DD-r²SCANH with spin-orbit coupling run on RhBO3 (#182) finished: excess of the least direct gap over the band gap by DD-r2SCANH = 0.05 eV
r²SCAN run on NbMo2ReTe8 (#25) finished: density-of-states mass of the electrons = 2.73 mₑ, electron mass in the lightest direction = 1.16 mₑ, electron mass in the heaviest direction = 2.73 mₑ, electrons' distance to the next band at their edge = 0.34 eV, density-of-states mass of the holes = 2.01 mₑ, hole mass in the lightest direction = 1.17 mₑ
r²SCAN run on Li2Fe3NiSi2 (#115), spin-unpolarized finished: volume = 10.1 Å³ per atom
r²SCAN run on CaSnAs (#129) finished: phonon-limited resistivity at 300 K = 32.5 μΩ cm